Calculated properties

crystal  space group  theory  density [g/cm³]  energy above competing phases [meV/atom]  cohesive energy [eV/atom]  states at Fermi level [per eV per atom]
LiRuAl2  #225  r²SCAN  5.01  63  4.28  0.36